First-principles data

rVV10 gives C16H12N2O8PtS4 [P-1] (at 8 GPa) (remark: doubtful) a hole mass (harmonic mean over directions) of 4.857 m_e. r2SCAN gives CoHfSi [Pnma] (-1% (010) biaxial strain) a longest distance from Co to its first shell of neighbours of 2.424 Å and a strain normal to the (010) plane of 0.838 %. MACE-MPA-0 (machine-learned potential) predicts that MgLi₂C₂O₆ [R-3] has a lowest optical phonon at the zone centre (negative if imaginary) of 112.9 cm⁻¹. HSE12 predicts that chalcopyrite AlAgS₂ has a calculated band gap of 3.6 eV. When it is measured, the band gap is 3.13 eV (chalcopyrite).